* Y2Ni(01-11) surface [P3m1, no. 156]: DFT-r2SCAN surface energy σ 1.1 J/m^2
* FeNi12Ga2Sb [I4/mmm], (101) surface: DFT-r2SCAN surface energy σ 2.0 J/m^2
* ZrTa2C2(0001) surface [R-3m, no. 166]: DFT-r2SCAN surface energy σ 3.0 J/m^2
* CsCuMoS4(310) surface [I-4, no. 82]: DFT-r2SCAN (remark: may be polar) surface energy σ 0.2 J/m^2
* NaSc2S3(10-10) surface [P6_3/mmc, no. 194]: DFT-r2SCAN surface energy σ 0.6 J/m^2
* silver hydrogen difluoride(001) surface [P4/mbm, no. 127]: DFT-r2SCAN surface energy σ 0.3 J/m^2
* PbCdBr4(10-2) surface [P2/c, no. 13]: r2SCAN+rVV10 surface energy σ 0.3 J/m^2
* BaSn2As2(0001) surface [R-3m, no. 166]: r2SCAN+rVV10 surface energy σ 0.3 J/m^2
* RhCuAl2(331) surface [Fm-3m, no. 225]: r2SCAN+rVV10 surface energy σ 1.8 J/m^2
* VRu3Ir3(0001) surface [P6_3/m, no. 176]: DFT-r2SCAN surface energy σ 2.8 J/m^2
* W9C4(01-11) surface [R32, no. 155]: DFT-r2SCAN surface energy σ 3.0 J/m^2
* beta-zinc molybdenum oxide(010) surface: r2SCAN+U+rVV10 surface energy σ 0.6 J/m^2
* RhPdAuIn2 [Cmmm], (511) surface: r2SCAN+rVV10 surface energy σ 1.2 J/m^2
* Pd2HgAl [P4/mmm], (001) surface, another cut: DFT-r2SCAN surface energy σ 1.1 J/m^2
* SrMgCl4(103) surface [I4_1/a, no. 88]: r2SCAN+rVV10 surface energy σ 0.4 J/m^2
* Sc7Al9O24(130) surface [Cm, no. 8]: DFT-r2SCAN surface energy σ 1.9 J/m^2